Simulation summary

Task: estimate the DFT-r2SCAN result for a neutral Pd vacancy in Heusler Pd2ZrAl [Fm-3m] (Pd-rich chemical potentials).
Answer: defect formation energy 1.21 eV

Q: What does DFT-r2SCAN give for a disordered solid solution of BaTi0.619Sn0.381O3 [Pm-3m]?
A: The average Ti–O nearest-neighbor distance is 2.01 angstrom and the average Sn–O nearest-neighbor distance is 2.07 angstrom.

Q: What does r²SCAN with HSE06 band edges give for B vacancy in B2CS [I-42d] (in the growth that favours it most)?
A: The formation energy (charge -3, Fermi level at VBM) is 9.15 eV.

Q: What does RPA+ on HSE06's orbitals give for vacancy-mediated S diffusion on the O sublattice in α-quartz SiO2 (charge state 0) (remark: At the highest saddle the closed shell isn't the lowest electronic state; this method missed its lab check)?
A: The E_mig for diffusion along [0 0 1] is 5.13 eV.

Q: What does DFT-r2SCAN give for a pair made of an Y substitutional on Al and a C substitutional on Al in sapphire (Al2O3)?
A: The complex binding energy (C_Al (q = +2) + Y_Al (q = 0) → (C_Al–Y_Al) (q = +2), > 0 is attractive) is 0.73 eV, the complex binding energy (C_Al (q = +1) + Y_Al (q = 0) → (C_Al–Y_Al) (q = +1), > 0 is attractive) is 0.51 eV, the complex binding energy (C_Al (q = 0) + Y_Al (q = 0) → (C_Al–Y_Al) (q = 0), > 0 is attractive) is 0.53 eV and the complex binding energy (C_Al (q = -1) + Y_Al (q = 0) → (C_Al–Y_Al) (q = -1), > 0 is attractive) is 0.71 eV.

Task: estimate the DFT-r2SCAN result for a neutral Li vacancy in orthorhombic LiBH4 (Li-rich chemical potentials).
Answer: unrelaxed formation energy E_f 5.65 eV and total moment difference (final − initial) 1 μB

Task: estimate the DFT-r2SCAN result for the (100) rock-salt TaC surface [Fm-3m] (TaC termination above TaC).
Answer: isotropic surface stress f (tensile positive) 3.5 N/m

Task: estimate the r²SCAN+U result for the (01-1) BaMoF6 surface [P-1] (F termination above F, F and BaMo).
Answer: energy of occupied surface states above the valence band maximum 0.17 eV and isotropic surface stress f (tensile positive) 0.5 N/m

Task: estimate the r²SCAN+rVV10 with HSE06 band edges result for a N substitutional on O in C19H13BrO3S [P-1] (crystallographic site 2i, (x, y, z) = (0.28, 0.72, 0.01)).
Answer: unpaired-spin count for q = 0 1 and unpaired-spin count for q = -1 0.00

Task: estimate the DFT-r2SCAN result for nickelphosphide (Ni3P).
Answer: nearest-neighbour bond length d(Ni–P) 2.19 angstrom

Task: estimate the DFT-r2SCAN result for Ru as a dilute alloying solute in SrPtGe [P213] (remark: it replaces Pt).
Answer: solution energy E_sol at solute saturation 0.71 eV and solute-induced volume change 0.5 Å³ per solute atom

Task: estimate the PBE0 result for a pair made of a Mg substitutional on Ga and a Mg substitutional on Ga in beta-Ga2O3 [C2/m].
Answer: (0/+) thermodynamic transition level above the valence band edge 0.87 eV, (-/0) thermodynamic transition level above the valence band edge 1.26 eV and (2-/-) thermodynamic transition level above the valence band edge 1.53 eV

Q: What does r²SCAN+rVV10 give for the (111) SnO surface [Cmce] (SnO termination above O)?
A: The isotropic surface stress f (tensile positive) is -0.1 N/m.

Q: What does DFT-r2SCAN give for the (110) zinc-blende Sn0.5Ge0.5 surface (SnGe termination above SnGe)?
A: The electron work function is 4.62 eV.

Q: What does DFT-r2SCAN give for a neutral Se vacancy in CuCr2Se4 [Fd-3m] (Se-rich)?
A: The unrelaxed formation energy E_f is 2.65 eV and the total moment difference (final − initial) is 0.9 μB.

Task: estimate the DFT-HSE06 result for a pair made of a F substitutional on O and a C substitutional on O in monoclinic HfO2.
Answer: (2+/4+) thermodynamic transition level above the valence band edge 2.58 eV, (2+/4+) thermodynamic transition level below the conduction band edge 3.10 eV, (-/2+) thermodynamic transition level above the valence band edge 2.73 eV and (-/2+) thermodynamic transition level below the conduction band edge 2.95 eV